DFT results

Ca₄S₃ (space group R3̄m, No. 166), (112̄0)-oriented surface, slab thickness = 9.9 Å by SevenNet-0 (machine-learned potential) → E_surf 0.59 J/m^2
NaLi₄NBr₂ (space group R3̄m, No. 166), (112̄0)-oriented surface, slab thickness = 3.8 Å by HSE12s (remark: doubtful: it includes the strain energy of another functional's geometry) → E_surf 0.23 J/m^2
GaAl₂N₃ (space group C2/m, No. 12), (100)-oriented surface, slab thickness = 6.2 Å by DFT-PBEsol → E_surf 1.28 J/m^2
TiTaMoRh (space group F4̄3m, No. 216), (110)-oriented surface, slab thickness = 8.8 Å by DFT-PBEsol → E_surf 2.76 J/m^2
Ca₃Pd₂Ag (space group P4/mmm, No. 123), (110)-oriented surface, slab thickness = 10.0 Å by BEEF-vdW (remark: doubtful: it includes the strain energy of another functional's geometry) → E_surf 0.67 J/m^2
ordered Cd₀.₄Zn₀.₆S (space group Cm, No. 8), (010)-oriented surface, slab thickness = 3.9 Å by DFT-HSE06 → E_surf 0.33 J/m^2
MoRh₄ (space group I4/m, No. 87), (110)-oriented surface, slab thickness = 4.3 Å by optB86b-vdW (remark: doubtful: it includes the strain energy of another functional's geometry) → E_surf 3.07 J/m^2
IrSbAs (space group P21/c), (001) surface, 8.8 Å film by DFT (LDA) (remark: doubtful: it includes the strain energy of another functional's geometry) → E_surf 1.37 J/m^2
Ba₂ThAg₂Se₅ (space group C2/m, No. 12), (010)-oriented surface, slab thickness = 6.5 Å by MS1 (remark: doubtful: it includes the strain energy of another functional's geometry) → E_surf 0.65 J/m^2
CaIn₂Bi₂ (space group P6₃/mmc, No. 194), (0001)-oriented surface, slab thickness = 9.2 Å by DFT-r2SCAN → E_surf 0.62 J/m^2
ScGaAl₂O₆ (space group P3̄m1, No. 164), (101̄0)-oriented surface, slab thickness = 5.4 Å by PET-MAD-S 1.6 (machine-learned potential) → E_surf 1.16 J/m^2
WFe₂Al (space group P4/mmm, No. 123), (110)-oriented surface, slab thickness = 16.1 Å by DFT-r2SCAN → E_surf 2.53 J/m^2
TaCuZn₂ (space group P4mm, No. 99), (110)-oriented surface, slab thickness = 4.0 Å by DFT-r2SCAN → E_surf 1.72 J/m^2
AuAgCuIn₃ (space group C2/m, No. 12), (110)-oriented surface, slab thickness = 14.1 Å by DFT-PBEsol → E_surf 0.65 J/m^2
Pt₃AuZn₄ (space group P4/mmm, No. 123), (110)-oriented surface, slab thickness = 4.0 Å by DFT-r2SCAN → E_surf 1.54 J/m^2
chromium diarsenide (space group C2/m, No. 12), (100)-oriented surface, slab thickness = 7.6 Å by DFT (LDA) (remark: doubtful: it includes the strain energy of another functional's geometry) → E_surf 1.42 J/m^2
Sr2IrCuO6 (space group I4/m), (100) surface, 10.6 Å film by DFT-PBEsol (remark: not the ground state) → E_surf 1.01 J/m^2
TaRh (space group Pmma, No. 51), (001)-oriented surface, slab thickness = 4.8 Å by DFT-PBEsol → E_surf 2.33 J/m^2
Ta₅Pd (space group P4/mmm, No. 123), (110)-oriented surface, slab thickness = 4.6 Å by DFT-r2SCAN → E_surf 2.51 J/m^2
Pd₈AuSn₆ (space group R3̄, No. 148), (0001)-oriented surface, slab thickness = 10.9 Å by HSE12s (remark: doubtful: it includes the strain energy of another functional's geometry) → E_surf 0.70 J/m^2
NiAs-type barium monoxide (space group P6₃/mmc, No. 194), (101̄0)-oriented surface, slab thickness = 9.7 Å by DFT-r2SCAN → E_surf 0.69 J/m^2
IrRh2Al3 (space group P4/mmm), (110) surface, 8.4 Å film by DFT-r2SCAN → E_surf 2.08 J/m^2
NbW₂ (space group P3̄m1, No. 164), (101̄0)-oriented surface, slab thickness = 7.8 Å by DFT-r2SCAN → E_surf 3.55 J/m^2
Cr₂Ta₂C₃ (space group C2/m, No. 12), (001)-oriented surface, slab thickness = 9.7 Å by HISS (remark: doubtful: it includes the strain energy of another functional's geometry) → E_surf 0.67 J/m^2
BeZn₃SeTe₃ (space group Cm, No. 8), (010)-oriented surface, slab thickness = 4.1 Å by vdW-DF3-opt1 (remark: doubtful: it includes the strain energy of another functional's geometry) → E_surf 0.34 J/m^2
Y₂HfRh₂ (space group P4/mbm, No. 127), (100)-oriented surface, slab thickness = 10.4 Å by vdW-DF-cx (remark: doubtful: it includes the strain energy of another functional's geometry) → E_surf 2.15 J/m^2
La₃Rh₂CuIn₃ (space group P6̄2m, No. 189), (101̄0)-oriented surface, slab thickness = 19.5 Å by DFT-r2SCAN → E_surf 1.05 J/m^2
Sc₂W₂C₃ (space group C2/m, No. 12), (110)-oriented surface, slab thickness = 9.1 Å by DFT-PBEsol → E_surf 2.72 J/m^2
PtCu₃ (space group I4/mmm, No. 139), (100)-oriented surface, slab thickness = 7.4 Å by DFT (LDA) (remark: doubtful: it includes the strain energy of another functional's geometry) → E_surf 2.09 J/m^2
MgY₂Te₄ (space group C2/m, No. 12), (010)-oriented surface, slab thickness = 8.5 Å by DFT-HSE06 → E_surf 0.44 J/m^2
TiIn₃ (space group I4/mmm, No. 139), (100)-oriented surface, slab thickness = 6.2 Å by DFT-HSE06 (remark: doubtful: it includes the strain energy of another functional's geometry) → E_surf 1.09 J/m^2
Na₃Ca₂BiO₆ (space group Fddd, No. 70), (001)-oriented surface, slab thickness = 10.0 Å by OFR2 (remark: doubtful: it includes the strain energy of another functional's geometry) → E_surf 1.04 J/m^2